DFT results

When trigonal HgZn3S4 in P3m1, no. 156 (-1% biaxial strain in the (0001) plane) is calculated with GW (G0W0@r2SCAN), the calculated minimum direct energy gap is 1.885 eV.
When L12 Pt3Sn is calculated with DFT-HSE06, the N(E) within ~0.2 eV of EF is 0.184 states/eV per atom and the mean carrier speed at the Fermi energy is 5.009 10⁵ m/s.
We ran DFT-PBEsol on orthorhombic MnAl2Ge in Cmcm, no. 63 (+3% biaxial strain in the (010) plane) and found that its unit cell dimension a is 3.939 Å, its b-axis lattice constant is 7.225 Å, its c is 8.117 Å, its density ρ is 5.220 g/cm^3, its mean NN distance is 2.488 Å and its shortest Al–X distance (X in the first shell) is 2.641 Å.
We ran DFT (LDA) on Sc6TeSe in Amm2 (+3% biaxial strain in the (001) plane, other dimensions held) and found that its calculated E_gap is 0.00 eV.
When cubic MnIrCoPb in F-43m, no. 216 is calculated with DFT-HSE06, the calculated E_gap is 0.00 eV.
When orthorhombic Na2CoS2 in Ibam, no. 72 is calculated with PBEsol+SOC, the net magnetic moment μ is 0.58 μB/atom.
When hexagonal CoNiCu2 in P-6m2, no. 187 is calculated with DFT-HSE06, the net magnetic moment μ is 0.73 μB/atom.
When rhombohedral KClF6 in R-3m, no. 166 is calculated with SCAN (remark: doubtful), the mh* (harmonic average over directions) is 4.948 m_e.
When tetragonal Ti5Cu3 in P4/mmm, no. 123 is calculated with DFT-r2SCAN, the N(E) within ~0.2 eV of EF is 0.795 states/eV per atom, the Hill shear modulus is 50.12 GPa, the modulus of elasticity (Hill average) is 133.8 GPa, the stiffness matrix element C11 is 197.3 GPa, the stiffness matrix element C12 is 80.34 GPa and the stiffness matrix element C13 is 124.6 GPa.
When monoclinic SnPb2STe2 in C2/m, no. 12 (C2/m order) is calculated with DFT-HSE06, the calculated E_gap is 0.39 eV.
We ran DFT-r2SCAN on orthorhombic MgHF in Ima2, no. 46 and found that its formation energy is -2.05 eV/atom.
We ran r2SCAN+D3(BJ) on rhombohedral CIN in R3m, no. 160 and found that its formation energy is 0.42 eV/atom. When it is measured, the formation enthalpy is 166.2 kJ/mol (298 K).
We ran DFT-PBEsol on HfZrCu2Ga2 in P-6m2 (P-6m2 order with 25% unlike pairs) and found that its formation energy is -0.46 eV/atom.
We ran PET-OMat-S (machine-learned potential) on cubic VRuFeIn in F-43m, no. 216 and found that its lowest Γ-point phonon frequency excluding acoustic modes (imaginary reported as negative) is 130.2 cm⁻¹.
When FePtCu2 in I-4m2 is calculated with MACE-MPA-0 (machine-learned potential), the Hill shear modulus is 62.88 GPa, the modulus of elasticity (Hill average) is 168.8 GPa, the stiffness matrix element C11 is 228.5 GPa, the stiffness matrix element C12 is 145.6 GPa, the stiffness matrix element C13 is 158.5 GPa and the stiffness matrix element C33 is 222.7 GPa.
We ran DFT-r2SCAN on hexagonal AgCu3Au3In in P-6m2, no. 187 (at 3 GPa) and found that its volume is 15.6 Å³/atom.
When Tl2LiCrH6 in P-3m1 is calculated with PBEsol+DMFT, the largest screened d-shell local moment in the paramagnetic phase is 3.112 μB and the max. instantaneous d moment is 3.323 μB.
When rhombohedral Mg4Pt2Ag in R-3m, no. 166 (-2.4% biaxial strain in the (0001) plane) is calculated with MN12-L, the calculated E_gap is 0.00 eV.
We ran HSEsol on beta-Ga2Se3 (+2% uniaxial strain along [001], other dimensions held) and found that its calculated E_gap is 1.97 eV. As measured, unstrained Ga2Se3 (β, Cc) has a band gap of 2.04 eV (77 K, indirect, electroabsorption).
When orthorhombic IrNi3Ge2Si2 in Amm2, no. 38 is calculated with rMS-RPBEl (remark: doubtful: it includes the strain energy of another functional's geometry), the formation energy is -0.34 eV/atom.
When tetragonal FeRh2Al4 in I4/mmm, no. 139 is calculated with r2SCAN-L, the N(E) within ~0.2 eV of EF is 0.401 states/eV per atom.
We ran DFT (LDA) on tetragonal WFe2Ni in P4/mmm, no. 123 (+1.6% biaxial strain in the (001) plane, other dimensions held) and found that its net magnetic moment μ is 0.00 μB/atom.
We ran DFT-PBEsol on orthorhombic Hf2VSi2Ge in Cmmm, no. 65 and found that its volume is 15.8 Å³/atom.
We ran MACE-MPA-0 (machine-learned potential) on tetragonal Ag2ZnSiTe4 in I-42m, no. 121 and found that its stiffness matrix element C44 is 15.98 GPa, its ν (Hill average) is 0.357, its aggregate compressional wave velocity VP is 3.168 km/s, its transverse wave speed cT in a polycrystalline solid is 1.495 km/s and its Debye temperature ΘD from the average sound velocity is 159.4 K.